First-principles data

compound	symmetry	method	m_e* [m₀]
Ba3U2SnS9	P-3m1, No. 164	r2SCAN+rVV10	9.30